Simulation summary

ωB97M-V//PBE0-D3(BJ) run on the gas-phase reaction Y(NMe2)3 + NH3 → Y(NH2)(NMe2)2 + HNMe2 (remark: not checked against measurements; the saddle lies below the separated products; the reactants first form a complex; the barrier from the reactants' complex may be much higher) finished: Δ‡G (one step, 298 K, 1 bar, from separated reactants) = -13 kJ mol⁻¹, Δ‡G (one step, 500 K, 1 bar, from separated reactants) = 17 kJ mol⁻¹